Computed values

Ti6AuZn (space group Pm-3) / r2SCAN / principal EFG component V_zz at the Ti site: 3.76 ×10²¹ V/m² / EFG asymmetry parameter η at the Ti site: 0.56 / Ti quadrupolar coupling magnitude: 22.4 MHz / highest ν_NQR(Ti): 4.65 MHz / principal EFG component V_zz at the Zn site: -0.15 ×10²¹ V/m² / EFG asymmetry parameter η at the Zn site: 0.58